At the B3LYP-D4/C-PCM level, the second transition state in the aqueous cleavage of the Ge-N bond of Ge(OH)3-NHGeH3 (a cluster model of germanium oxynitride) by HF2⁻ (3 further explicit waters, etchant at 1 mol/L, associative path; at this point: Ge-F forms) shows a Ge-N distance (bond to the leaving group) of 2.024 Å, a magnitude of the imaginary frequency of 112 cm-1, a Ge-F distance (forming bond) of 2.482 Å and an angle between the forming bond and the bond to the leaving group of 84 degrees.
According to B3LYP-D4/C-PCM, the intermediate in the aqueous cleavage of the Ge-N bond of Ge(OH)3-NH2 (a cluster model of the oxidised surface of a nitride of Ge) by HF with H3O⁺ (3 further explicit waters, etchant at 1 mol/L, its parts already together, associative path; at this point: adduct) has a Ge-N distance (bond to the leaving group) of 2.021 Å, a Ge-F distance (new bond) of 1.870 Å and an angle between the new bond and the bond to the leaving group of 178 degrees.
At the B3LYP-D4/C-PCM level, the first intermediate in the aqueous cleavage of the Ge-N bond of Ge(OH)3-NHGeH3 (a cluster model of germanium oxynitride) by HF2⁻ (3 further explicit waters, etchant at 1 mol/L, associative path; at this point: adduct) shows a Ge-N distance (bond to the leaving group) of 2.025 Å, a Ge-F distance (new bond) of 1.870 Å and an angle between the new bond and the bond to the leaving group of 174 degrees.
At the ωB97X-D3(BJ) level, the gas-phase ligand exchange GeH4 + SiH3N(CH3)2 → GeH3N(CH3)2 + SiH4 shows a Ge-N distance (new bond in the first product) of 1.84 Å, a Ge-N Mayer bond order (new bond in the first product) of 1.00, a Hirshfeld charge on the Ge in the first product of 0.33 e, a Si-H distance (new bond in the second product) of 1.48 Å, a Si-H Mayer bond order (new bond in the second product) of 0.96 and a Hirshfeld charge on the Si in the second product of 0.29 e.
At the B3LYP-D4/C-PCM level, the first transition state in the aqueous cleavage of the Ge-N bond of Ge(OH)3-NH2 (a cluster model of the oxidised surface of a nitride of Ge) by HF with H3O⁺ (3 further explicit waters, etchant at 1 mol/L, its parts already together, associative path; at this point: Ge-F forms and H transfer) shows a Ge-N distance (bond to the leaving group) of 1.958 Å, a magnitude of the imaginary frequency of 99 cm-1, a Ge-F distance (forming bond) of 2.580 Å and an angle between the forming bond and the bond to the leaving group of 171 degrees.
At the B3LYP-D4/C-PCM level, the second transition state in the aqueous cleavage of the Ge-N bond of Ge(OH)3-NHGe(OH)3 (a cluster model of the oxidised surface of a nitride of Ge) by HF2⁻ (3 further explicit waters, etchant at 1 mol/L, associative path; at this point: H transfer) shows a Ge-N distance (bond to the leaving group) of 1.905 Å and a magnitude of the imaginary frequency of 814 cm-1.
At the B3LYP-D4/C-PCM level, the second intermediate in the aqueous cleavage of the Ge-N bond of Ge(OH)3-NHGe(OH)3 (a cluster model of the oxidised surface of a nitride of Ge) by HF2⁻ (3 further explicit waters, etchant at 1 mol/L, associative path; at this point: adduct) shows a Ge-N distance (bond to the leaving group) of 2.064 Å, a Ge-F distance (new bond) of 1.856 Å and an angle between the new bond and the bond to the leaving group of 174 degrees.
According to ωB97X-D3(BJ), gaseous Ge(NH2) (name: amidogermanium) has a Ge-N distance of 1.815 Å.
At the B3LYP-D4/C-PCM level, the third transition state in the aqueous cleavage of the Ge-N bond of Ge(OH)3-NH2 (a cluster model of the oxidised surface of a nitride of Ge) by HF2⁻ (3 further explicit waters, etchant at 1 mol/L, associative path; at this point: Ge-N breaks) shows a Ge-N distance (bond to the leaving group) of 2.947 Å and a magnitude of the imaginary frequency of 110 cm-1.
According to B3LYP-D4/C-PCM, the intermediate in the aqueous cleavage of the Ge-N bond of Ge(OH)3-NH2 (a cluster model of the oxidised surface of a nitride of Ge) by HCl (3 further explicit waters, etchant at 1 mol/L, its parts already together, associative path; at this point: adduct) has a Ge-N distance (bond to the leaving group) of 2.005 Å, a Ge-Cl distance (new bond) of 2.382 Å and an angle between the new bond and the bond to the leaving group of 180 degrees.
According to ωB97X-D3(BJ), gaseous Ge(NH2)3⁺ (singlet, cation of: triamidogermanium) has a Ge-N distance (center to ligand) of 1.742 Å and a N-Ge-N angle of 120 degrees.
At the B3LYP-D4/C-PCM level, the first transition state in the aqueous cleavage of the Ge-N bond of Ge(OH)3-NHGe(OH)3 (a cluster model of the oxidised surface of a nitride of Ge) by OH⁻ (3 further explicit waters, etchant at 1 mol/L, associative path; at this point: Ge-O forms and H transfer) shows a Ge-N distance (bond to the leaving group) of 1.841 Å, a magnitude of the imaginary frequency of 631 cm-1, a Ge-O distance (forming bond) of 2.074 Å and an angle between the forming bond and the bond to the leaving group of 90 degrees.